α-manganese arsenide [P63/mmc, No. 194]; r2SCAN meta-GGA; net magnetic moment μ: 1.83 μB/atom [lab value: saturation moment per atom 1.7 μB (NiAs type)]
tin(II) bromide [C2/m, No. 12]; rVV10; atomic volume: 32.2 Å^3/atom
Co2SnGeS6 [P42cm, No. 101]; r2SCAN meta-GGA; net magnetic moment μ: 0.00 μB/atom
CsHg2AlTe4 [I-42d, No. 122]; DFT (PBE); formation energy from the elements: -0.48 eV atom⁻¹